Simulation summary

At the transition-state theory on r²SCAN+rVV10 level, the reaction Mo(cht)(CO)2* + H2 → Mo(cht)(CO)(H2)* + CO (with further changes of bonds) on a-HfO₂ (6.7 OH nm⁻²) bearing Mo(cht)(CO)₂* from Mo(cht)(CO)₃ → Mo(cht)(CO)₂* + CO (1.19 nm² cell, gas at 10 Pa) (remark: not checked against measurements; a higher saddle may lie on the way; a lower path may exist; one patch of a glass that a learned potential made; other bonds change too; the precursor's own reaction is doubtful; the reference surface relaxed to a lower form; the surface rearranged as it relaxed; with estimated vibrations) shows a log10(r_net / s⁻¹) per site at 150 °C, competing reactions neglected of -28.3, a log10(r_net / s⁻¹) per site at 250 °C, competing reactions neglected of -22.3, a log10(r_net / s⁻¹) per site at 350 °C, competing reactions neglected of -18.2 and a log10(r_net / s⁻¹) per site at 450 °C, competing reactions neglected of -15.3.

At the transition-state theory on r²SCAN+rVV10 level, the reaction [C8H17O3P]H* + MoO2Cl2 → [C8H17O3P]MoOCl2(OH)* at a full inhibitor layer of octylphosphonic acid (bound by OctPO3H2 → PC8H18O3* + ½ H2; 5.0 per nm²), less one molecule per cell, on TiN(100) (clean surface) (1.78 nm² cell, gas at 10 Pa) (remark: not checked against measurements; a higher saddle may lie on the way; from a constrained structure, not a true saddle; its electronic state is in doubt; the product can fall back, so it assumes a further step that takes 1 s; the top may be a constrained point on the way into the layer; with estimated vibrations) shows a log10(r_net / s⁻¹) per site at 250 °C, competing reactions neglected of 1.0, a log10(r_net / s⁻¹) per site at 400 °C, competing reactions neglected of -0.3 and a log10(r_net / s⁻¹) per site at 550 °C, competing reactions neglected of -2.8.

According to transition-state theory on r²SCAN+rVV10, the reaction [C8H18O3P]H* + Hf(NMe2)4 → [C8H18O3P]Hf(NMe2)3* + HNMe2 (Hf(NMe2)4 = tetrakis(dimethylamido)hafnium) at a full inhibitor layer of octylphosphonic acid (bound by OctPO3H2 → PC8H18O3* + ½ H2; 5.4 per nm²) on pristine W(110) (1.48 nm² cell, gas at 10 Pa) (remark: not checked against measurements; from a constrained structure, not a true saddle; the final products' energy is unknown; with estimated vibrations) has a log10(r_net / s⁻¹) per site at 150 °C, competing reactions neglected of -101.8, a log10(r_net / s⁻¹) per site at 250 °C, competing reactions neglected of -83.7 and a log10(r_net / s⁻¹) per site at 350 °C, competing reactions neglected of -71.3.

According to transition-state theory on r²SCAN+rVV10, the reaction [C4H9O3P]H* + Ru(EtCp)(dmpd) → [C4H9O3P]Ru(EtCp)* + Hdmpd (Ru(EtCp)(dmpd) = (2,4-dimethylpentadienyl)(ethylcyclopentadienyl)ruthenium) at a full inhibitor layer of butylphosphonic acid (bound by BuPO3H2 + OH* → PC4H10O3* + H2O; 3.4 per nm²) on amorphous SiO2 with 4.1 OH per nm² (1.45 nm² cell, gas at 10 Pa) (remark: not checked against measurements; a higher saddle may lie on the way; an unconfirmed saddle; one patch of a glass that a learned potential made; the separated products may be too high; the slab has a lower form; with estimated vibrations) has a log10(r_net / s⁻¹) per site at 250 °C, competing reactions neglected of -9.3 and a log10(r_net / s⁻¹) per site at 350 °C, competing reactions neglected of -7.9.